DFT results

film of KNdS2 (0001) on GaAs (111)B, coincidence cell 2; r2SCAN+rVV10 with HSE06 band edges (remark: 4f levels left out); valence-band offset (KNdS2 minus GaAs): -1.34 eV; conduction-band offset (KNdS2 minus GaAs): 0.427 eV